DFT results

According to RPBE//r2SCAN+rVV10, the reaction O-H* + InMe3 → O-InMe2* + CH4 (first ligand exchange) on dried amorphous SiO2, with strained, exposed Si and 1.4 free OH per nm² (1.45 nm² cell) (remark: r2SCAN+rVV10 missed its lab check on barriers; may bind too strongly, as part of the slab is held; one patch of a glass that a learned potential made) has a forward barrier from the adsorbed state of 0.66 eV and an effective barrier with desorption included (largest climb from any state to a later one along the reaction path) of 0.71 eV.